Computed values

HSE06 run on Zr_Si defect near the orthorhombic Hf₀.₅Zr₀.₅O₂(100)/amorphous SiO₂ interface, 1.1 Å into the amorphous SiO2 from interface 1, at a site bonded to 4 O (remark: one site in one model; one charge is only metastable; this method missed its lab check) finished: Et − EV (0/-1, o-Hf₀.₅Zr₀.₅O₂) = 5.60 eV, (0/-1) defect level below EC of o-Hf₀.₅Zr₀.₅O₂ = -0.04 eV, ε(0/-1) − E_VBM, a-SiO₂ = 6.14 eV, trap level (0/-1) below EC of a-SiO₂ = 1.33 eV
HSE06 run on O vacancy with 2 N in place of 2 O beside it near the interface of orthorhombic Hf0.5Zr0.5O2(100) on amorphous Al2O3, 0.0 Å into the amorphous Al2O3 from interface 1 (remark: one site in one model; the glass itself may hold the carrier; the defect moves or rebonds away from this site; includes a wider rearrangement of the stack; this method missed its lab check) finished: Et − EV (0/-1, o-Hf₀.₅Zr₀.₅O₂) = 4.86 eV, Et − EV (-1/-2, o-Hf₀.₅Zr₀.₅O₂) = 4.96 eV